PET-MAD-S 1.6 (machine-learned potential) run on monoclinic Ni₅Ge₃ [C2/c] finished: volume = 12.1 Å³ per atom
DFT (PBE) run on monoclinic ZrNbO₄ [Pc] finished: volume = 11.5 Å³ per atom
DFT-LDA run on monoclinic Nb₂YLaO₈ [C2] finished: volume = 12.5 Å³ per atom
DFT (PBE) run on PdAuGe2 [Pmn21] finished: volume = 18.3 Å³ per atom